First-principles data

formula & system & functional & result \\
\hline
BuNH2 adsorbed on bare Mo(110) & 0.89 intact molecules per nm² & rev-vdW-DF2 & shortest bond from adsorbate N to surface Mo 2.31 Å \\
CH3NH adsorbed on Mo/N-terminated β-Mo2N(001) & - & rev-vdW-DF2 & shortest N–Mo bond length between adsorbate and surface 2.21 Å; longest intra-adsorbate C-H bond length 1.11 Å; adsorbate C–N bond length 1.47 Å; adsorbate N–H bond length 1.03 Å \\